Calculated properties

PET-OMat-S (machine-learned potential) gives Cs4BeAs2 (R-3m, #166) a softest optical mode frequency at q = 0 (negative if unstable) of 32.43 cm-1.
PET-OMat-S (machine-learned potential) gives PbGeSi3 (R3m, #160) a softest optical mode frequency at q = 0 (negative if unstable) of 31.53 cm-1.
GGA-PBEsol predicts that NiPt2Cu (Pmmm, #47) has a softest optical mode frequency at q = 0 (negative if unstable) of 83.65 cm-1.
GGA-PBEsol gives AuAlS2 (R-3m, #166) a softest optical mode frequency at q = 0 (negative if unstable) of 87.87 cm-1, a mean clamped-ion dielectric constant of 8.085, a directionally averaged linear coefficient of thermal expansion (CTE) at 300 K of 6.330 ppm/K, a linear thermal expansion coefficient perpendicular to the c axis at 300 K of 7.713 ppm/K, a linear thermal expansivity along c at 300 K of 3.564 ppm/K and a Grüneisen γ(300 K) of 0.750.
MACE-MPA-0 (machine-learned potential) predicts that Ta6CSb (R-3, #148) has a softest optical mode frequency at q = 0 (negative if unstable) of 40.21 cm-1.
DFT-LDA predicts that chalcopyrite AISe has a softest optical mode frequency at q = 0 (negative if unstable) of 19.00 cm-1.
PET-MAD-S 1.6 (machine-learned potential) gives ordered In0.25Ga0.75P0.75Sb0.25 (P3m1, #156) a softest optical mode frequency at q = 0 (negative if unstable) of 47.76 cm-1.
GGA-PBEsol predicts that WCoPt (Imm2, #44) (+2% axial strain along [010] at fixed cross-section) has a softest optical mode frequency at q = 0 (negative if unstable) of 116.8 cm-1.
GGA-PBEsol predicts that wolframite-type ScTaO4 (P2/c) (-2% uniaxial strain along [010]) has a softest optical mode frequency at q = 0 (negative if unstable) of 112.6 cm-1, a mean clamped-ion dielectric constant of 5.128 and an isotropically averaged refractive index n(λ → ∞) of 2.264.
r2SCAN+rVV10 gives PtSeTe (P-3m1, #164) a softest optical mode frequency at q = 0 (negative if unstable) of 36.05 cm-1.
GGA-PBEsol predicts that Mg2RuH6 (Fm-3m) has a softest optical mode frequency at q = 0 (negative if unstable) of 181.0 cm-1, a mean clamped-ion dielectric constant of 5.462, an isotropically averaged refractive index n(λ → ∞) of 2.337 and a linear birefringence (e-ray index minus o-ray index) of 0.000.
MACE-MPA-0 (machine-learned potential) predicts that Hf5Mg (P4/mmm, #123) has a softest optical mode frequency at q = 0 (negative if unstable) of 46.40 cm-1.
GGA-PBEsol gives Sc2FeCuCo4C2 (I4/mmm, #139) a softest optical mode frequency at q = 0 (negative if unstable) of 77.11 cm-1.
r2SCAN meta-GGA gives ordered Ga0.5Al0.5As0.25Sb0.75 (Cm, #8) (keeping the Ga2Al2PSb3 lattice) a softest optical mode frequency at q = 0 (negative if unstable) of 49.08 cm-1.
GGA-PBEsol gives Fe4Al3Ge (P4/mmm, #123) a softest optical mode frequency at q = 0 (negative if unstable) of 122.7 cm-1.
HSE06 hybrid DFT gives Sr5MgS6 (C2/m, #12) a softest optical mode frequency at q = 0 (negative if unstable) of 83.83 cm-1.